HSE06-D3(BJ)//r2SCAN+rVV10 with a ωB97M-V cluster correction predicts that the etch step (*O)3ZrF + HCl(g) → (*O)2ZrClF···*OH (HCl adding across the Zr-O back bond; Zr in place of the reacting Si atom) on α-cristobalite SiO2(101) with 4.9 single silanols per nm² (1.63 nm² cell) (remark: r2SCAN+rVV10 missed its lab check on barriers) has a transition-state energy (relative to the separated reactants) of -0.12 eV and a reverse barrier of 0.55 eV.

rev-vdW-DF2//r2SCAN+rVV10 gives the reaction AlMe2(OiPr) → AlMe(OiPr)* + Me* (AlMe2(OiPr) = isopropoxodimethylaluminium) at a full inhibitor layer of (dimethylamino)trimethylsilane (bound by SiMe3(NMe2) → SiC5H14N* + ½ H2; 2.0 per nm²) on bare tungsten(110) (1.48 nm² cell) (remark: not checked against measurements; from a constrained structure, not a true saddle; the top may be a constrained point on the way into the layer) a transition-state energy (relative to the separated reactants) of 0.21 eV and a shift of the transition-state energy by the inhibitor (inhibited less uninhibited surface, each at its best site) of 2.76 eV.

rev-vdW-DF2//r2SCAN+rVV10 predicts that the reaction MoO2Br2 → MoO2Br* + Br* at a full inhibitor layer of bis(dimethylamino)dimethylsilane (bound by SiMe2(NMe2)2 → SiC4H12N* + C2H6N*; 1.1 per nm²) on bare TiN(100) surface (1.78 nm² cell) (remark: not checked against measurements; from a constrained structure, not a true saddle) has a transition-state energy (relative to the separated reactants) of -3.08 eV, an activation barrier (from the adsorbed state) of 0.30 eV and a shift of the transition-state energy by the inhibitor (inhibited less uninhibited surface, each at its best site) of 0.40 eV.

HSE06-D3(BJ)//r2SCAN+rVV10 gives the reaction N-H* + MoO2Cl2 → N-MoO2Cl* + HCl at a full inhibitor layer of dichlorodimethylsilane (bound by SiMe2Cl2 + H* → SiC2H6Cl* + HCl; 2.6 per nm²), less one molecule per cell, on a-Si₃N₄ surface bearing 4.3 NH₂ groups and 4.3 NH groups per nm² (1.16 nm² cell) (remark: not checked against measurements; from a constrained structure, not a true saddle; its edge-sharing tetrahedra may be unusually reactive; one patch of a glass that a learned potential made; the products lie above the transition state; the slab has a lower form) a transition-state energy (relative to the separated reactants) of -0.80 eV.

r2SCAN+rVV10 gives the reaction Ru(tmm)(CO)3 → C7H5O3Ru* + H* (by C-H scission; Ru(tmm)(CO)3 = tricarbonyl(trimethylenemethane)ruthenium) at a full inhibitor layer of acetylacetone (enol) (bound by Hacac → C5H7O2* + ½ H2; 3.3 per nm²) on bare molybdenum(110) (1.54 nm² cell) (remark: not checked against measurements) a transition-state energy (relative to the separated reactants) of 2.63 eV, an activation barrier (from the adsorbed state) of 3.17 eV, a shift of the transition-state energy by the inhibitor (inhibited less uninhibited surface, each at its best site) of 7.81 eV and a reaction energy (from the separated reactants to the adsorbed products) of 1.75 eV.

rev-vdW-DF2 on r2SCAN+rVV10 geometries predicts that the reaction Si-CH3 + HF → Si-F + CH4 of one molecule with one Si-CH3 bond in hydrogenated amorphous silicon carbonitride (SiCN:H) with 39% H (modelled as Si36N22C28H54) (at one 1.87 Å bond picked as typical, with the attacked Si bonded to 2 N and 2 C, and the leaving C to 3 H and 1 Si at angles of 107°, 111° and 115° to the bond) (remark: barely checked against measurements; the glass is a bond-switching model; probably about 0.2 eV too low, to judge by coupled cluster on molecules) has a transition-state energy (relative to the free gas and the empty glass) of 1.53 eV and an activation barrier (from the molecule's lowest state beside the bond) of 1.17 eV.

rev-vdW-DF2 on r2SCAN+rVV10 geometries predicts that the reaction Si-Si + HF → Si-F + H-Si of one molecule with one Si-Si bond in non-crystalline SiOₓ of composition x = 1.5 (Si₄₄O₆₆ cell) (at one 2.34 Å bond picked as typical, with the attacked Si bonded to 2 O and 2 Si, and the leaving Si to 4 Si at angles of 96°, 97° and 104° to the bond) (remark: barely checked against measurements; the glass is a bond-switching model; other bonds change too; probably about 0.2 eV too low, to judge by coupled cluster on molecules) has a transition-state energy (relative to the free gas and the empty glass) of 1.22 eV and an activation barrier (from the molecule's lowest state beside the bond) of 1.22 eV.

rev-vdW-DF2//r2SCAN+rVV10 predicts that the reaction HfCp(NMe2)3 → Hf(C5H5)(NMe2)2* + NMe2* (HfCp(NMe2)3 = (cyclopentadienyl)tris(dimethylamido)hafnium) at a full inhibitor layer of 1,3-dimethylimidazol-2-ylidene (bound by IMe → C5H7N2* + ½ H2; 3.4 per nm²), less one molecule per cell, on bare copper(111) (1.48 nm² cell) (remark: not checked against measurements; the inhibitors move aside, over an unknown barrier) has a transition-state energy (relative to the separated reactants) of 2.17 eV, an activation barrier (from the adsorbed state) of 2.94 eV, a shift of the transition-state energy by the inhibitor (inhibited less uninhibited surface, each at its best site) of 2.37 eV and a reaction energy (from the separated reactants to the adsorbed products) of 1.63 eV.

rev-vdW-DF2 on r2SCAN+rVV10 geometries predicts that the reaction Si-CH3 + H2 → Si-H + CH4 of one molecule with one Si-CH3 bond in a-SiC:H (42 at.% H, Si₄₀C₄₄H₆₀) (at one 1.88 Å bond picked as typical, with the attacked Si bonded to 4 C, and the leaving C to 3 H and 1 Si at angles of 106°, 108° and 120° to the bond) (remark: barely checked against measurements; the glass is a bond-switching model; other bonds change too; probably about 0.2 eV too low, to judge by coupled cluster on molecules) has a transition-state energy (relative to the free gas and the empty glass) of 2.95 eV and an activation barrier (from the molecule's lowest state beside the bond) of 2.78 eV.

rev-vdW-DF2//r2SCAN+rVV10 gives the reaction O-[C4H12NSi]* + MoCp2H2 → O-MoH(C5H5)2* + [C4H12NSi]H (MoCp2H2 = bis(cyclopentadienyl)dihydridomolybdenum) at a full inhibitor layer of bis(dimethylamino)dimethylsilane (bound by SiMe2(NMe2)2 + H* → SiC4H12N* + C2H7N; 1.8 per nm²) on amorphous Al₂O₃ with 7.2 OH/nm² (1.11 nm² cell) (remark: not checked against measurements; from a constrained structure, not a true saddle; one patch of a glass that a learned potential made; the slab has a lower form; the true top may be higher) a transition-state energy (relative to the separated reactants) of 2.54 eV and an activation barrier (from the adsorbed state) of 3.08 eV.

optB88-vdW//r2SCAN+rVV10 predicts that the reaction MoCl5 → MoCl4* + Cl* at a full inhibitor layer of pyridine (bound by pyridine → C5H4N* + H*; 3.8 per nm²), less one molecule per cell, on bare C54-TiSi2(001) (1.57 nm² cell) (remark: not checked against measurements; the inhibitors move aside, over an unknown barrier; the slab has a lower form) has a transition-state energy (relative to the separated reactants) of -3.87 eV, an activation barrier (from the adsorbed state) of 0.25 eV and a shift of the transition-state energy by the inhibitor (inhibited less uninhibited surface, each at its best site) of 2.93 eV.

r2SCAN+rVV10 gives the reaction CoCp(CO)2 → Co(C5H5)(CO)* + CO* (CoCp(CO)2 = dicarbonyl(cyclopentadienyl)cobalt) at a full inhibitor layer of aniline (bound by aniline → C6H6N* + ½ H2; 1.9 per nm²), less one molecule per cell, on bare ruthenium(0001) (1.57 nm² cell) (remark: not checked against measurements) a transition-state energy (relative to the separated reactants) of -3.42 eV, an activation barrier (from the adsorbed state) of 0.59 eV and a reaction energy (from the separated reactants to the adsorbed products) of -4.32 eV.

r2SCAN on r2SCAN+rVV10 geometries predicts that the reaction Si-O + HBr → Si-Br + H-O of one molecule with one Si-O bond in amorphous Si2N2O (at one 1.64 Å bond picked as typical, with the attacked Si bonded to 1 O and 3 N, and the leaving O to 2 Si at an angle of 126° to the bond) (remark: barely checked against measurements; a learned potential made the glass; probably about 0.2 eV too low, to judge by coupled cluster on molecules; the highest of 2 saddles) has a transition-state energy (relative to the free gas and the empty glass) of 3.62 eV and an activation barrier (from the molecule's lowest state beside the bond) of 2.94 eV.

HSE06-D3(BJ)//r2SCAN+rVV10 predicts that the reaction [C6H6N]* + HfCp2Cl2 → Cl* + [C6H6N]Hf(C5H5)2Cl (HfCp2Cl2 = dichlorobis(cyclopentadienyl)hafnium) at a full inhibitor layer of aniline (bound by aniline + OH* → C6H6N* + H2O; 4.2 per nm²) on amorphous HfO₂ with 6.7 OH/nm² (1.19 nm² cell) (remark: not checked against measurements; one patch of a glass that a learned potential made) has a transition-state energy (relative to the separated reactants) of 1.47 eV, an activation barrier (from the adsorbed state) of 2.26 eV, a reaction energy (from the separated reactants to the adsorbed products) of -0.54 eV and a reaction energy (from the separated reactants to the separated products) of 0.67 eV.

rev-vdW-DF2//r2SCAN+rVV10 predicts that the reaction MoOF4 → MoOF3* + F* on native oxide of Co metal (wurtzite CoO(0001) model, 5.7 bridging OH groups per nm²) (1.40 nm² cell) (remark: r2SCAN+rVV10 missed its lab check on barriers; a higher saddle may lie on the way; other bonds change too; this method nearly closes the oxide's gap) has a transition-state energy (relative to the separated reactants) of -1.90 eV.

PBE0-D3(BJ) on r2SCAN+rVV10 geometries gives the reaction Si-C + H2 → Si-H + H-C of one molecule with one Si-C bond in non-crystalline SiOCN with 11 atom % H (represented by Si₄₀O₄₀N₁₈C₁₀H₁₄) (at one 1.83 Å bond picked as typical, with the attacked Si bonded to 1 O, 1 N and 2 C, and the leaving C to 4 Si at angles of 105°, 107° and 117° to the bond) (remark: barely checked against measurements; the glass is a bond-switching model; other bonds change too; probably about 0.2 eV too low, to judge by coupled cluster on molecules) a transition-state energy (relative to the free gas and the empty glass) of 3.10 eV and an activation barrier (from the molecule's lowest state beside the bond) of 3.26 eV.

r2SCAN+rVV10 gives the reaction P=O + H2O → P(OH)-OH of one molecule with one P=O bond in borophosphosilicate glass with three B and two P to 14 Si (modelled as Si28B6P4O75) (at one 1.45 Å bond picked for a low transition state, with the attacked P bonded to 4 O, and the double bond's O to 1 P) (remark: barely checked against measurements; the glass is a bond-switching model; other bonds change too; probably about 0.2 eV too low, to judge by coupled cluster on molecules; the highest of 2 saddles; a higher saddle may lie on the way) a transition-state energy (relative to the free gas and the empty glass) of 0.59 eV.

r2SCAN on r2SCAN+rVV10 geometries gives the reaction Si-O + HF → Si-F + H-O of one molecule with one Si-O bond in organosilicate glass (SiCOH) with one methyl group to each Si (modelled as Si22C22O33H66) (at one 1.62 Å bond picked as typical, with the attacked Si bonded to 3 O and 1 C, and the leaving O to 2 Si at an angle of 150° to the bond) (remark: barely checked against measurements; the glass is a bond-switching model; probably about 0.2 eV too low, to judge by coupled cluster on molecules) a transition-state energy (relative to the free gas and the empty glass) of 0.97 eV and an activation barrier (from the molecule's lowest state beside the bond) of 1.37 eV.

rev-vdW-DF2 on r2SCAN+rVV10 geometries gives the reaction Si-N + HF → Si-F + H-N of one molecule with one Si-N bond in non-crystalline Si₄O₅N₂ (at one 1.73 Å bond picked as typical, with the attacked Si bonded to 2 O and 2 N, and the leaving N to 3 Si at angles of 107° and 129° to the bond) (remark: barely checked against measurements; a learned potential made the glass; probably about 0.2 eV too low, to judge by coupled cluster on molecules; the attacked bond doesn't fully break) a transition-state energy (relative to the free gas and the empty glass) of 0.94 eV and an activation barrier (from the molecule's lowest state beside the bond) of 1.29 eV.

rev-vdW-DF2//r2SCAN+rVV10 predicts that the reaction O-[C5H13O2Si]* + Ru(EtCp)2 → O-Ru(EtCp)* + [C5H13O2Si]EtCp (Ru(EtCp)2 = bis(ethylcyclopentadienyl)ruthenium) at a full inhibitor layer of trimethoxy(propyl)silane (bound by Si(nPr)(OMe)3 + H* → SiC5H13O2* + CH4O; 2.0 per nm²), less one molecule per cell, on native oxide of tungsten, modeled as amorphous WO₃ with 4.1 OH per nm² (1.46 nm² cell) (remark: not checked against measurements; from a constrained structure, not a true saddle; one patch of a glass that a learned potential made) has a transition-state energy (relative to the separated reactants) of 4.27 eV and an activation barrier (from the adsorbed state) of 5.26 eV.

rev-vdW-DF2 on r2SCAN+rVV10 geometries gives the reaction Si-O + HCl → Si-Cl + H-O of one molecule with one Si-O bond in P2O5-SiO2 glass with an atomic ratio Si:P of 8:1 (model composition Si₃₂P₄O₇₄) (mean over 3 typical bonds) (remark: barely checked against measurements; the glass is a bond-switching model; probably about 0.2 eV too low, to judge by coupled cluster on molecules; at some sites a higher saddle may lie on the way) a transition-state energy (relative to the free gas and the empty glass) of 1.69 eV and an activation barrier (from the molecule's lowest state beside the bond) of 1.83 eV.

optB88-vdW//r2SCAN+rVV10 predicts that the reaction O-H* + Hf(NMe2)4 → O-Hf(NMe2)3* + HNMe2 (Hf(NMe2)4 = tetrakis(dimethylamido)hafnium) on (0001) facet of wurtzite-type ZnO bearing 5.6 bridging hydroxyl (OH) groups per square nanometer (1.08 nm² cell) (remark: r2SCAN+rVV10 missed its lab check on barriers; crowded by its periodic images; the polar slab has an unscreened field) has a transition-state energy (relative to the separated reactants) of -2.89 eV.

r2SCAN+rVV10 gives the reaction Sc-O + H2O → Sc-OH + H-O of one molecule with one Sc-O bond in non-crystalline Sc₂O₃ (mean over 2 typical bonds) (remark: barely checked against measurements; a learned potential made the glass; probably about 0.2 eV too low, to judge by coupled cluster on molecules; the search is unsure in glasses with a metal; many such bonds gave no path; the molecule may have easier ways to react; at some sites the attacked bond doesn't fully break; at some sites a higher saddle may lie on the way) a transition-state energy (relative to the free gas and the empty glass) of 1.60 eV.

rev-vdW-DF2//r2SCAN+rVV10 gives the reaction Si-H* + Hf(NMe2)4 → Si-NMe2* + HfH(NMe2)3 (Hf(NMe2)4 = tetrakis(dimethylamido)hafnium) at a full inhibitor layer of butylphosphonic acid (bound by BuPO3H2 + H* → PC4H10O3* + H2; 5.1 per nm²), less one molecule per cell, on Si(100) (2×1) reconstructed surface with every dimer atom capped by one H (1.18 nm² cell) (remark: not checked against measurements; a structure isn't fully relaxed; a surface atom is drawn up, over an unknown barrier; from a constrained structure, not a true saddle; other bonds change too) a transition-state energy (relative to the separated reactants) of 3.55 eV and an activation barrier (from the adsorbed state) of 4.16 eV.

ωB97M-V//r2SCAN+rVV10 predicts that the reaction Ru(tmm)(CO)3 → Ru(tmm)(CO)2* + CO (Ru(tmm)(CO)3 = tricarbonyl(trimethylenemethane)ruthenium) at a full inhibitor layer of butanethiol (bound by BuSH + OH* → C4H9S* + H2O; 2.7 per nm²), less one molecule per cell, on amorphous TiO2 with 4.1 OH per nm² (1.46 nm² cell) (remark: not checked against measurements; from a constrained structure, not a true saddle; one patch of a glass that a learned potential made) has a transition-state energy (relative to the separated reactants) of 1.26 eV and an activation barrier (from the adsorbed state) of 1.94 eV.